Computed values

HSE run on tetragonal CsRbK₄O₂Cl₂ (P4/m, No. 83) (remark: doubtful: the cell and its end members may not have kept one structure) finished: mixing energy relative to RbK₂OCl and CsK₂OCl in the P4/mbm structure = 2.659 meV atom⁻¹